Computed values

| Formula | Symmetry | Case | Theory | Work function [eV] |
|---|---|---|---|---|
| MoReSe4 | Cm | sheet, 1 layer | optB88-vdW | 4.38 |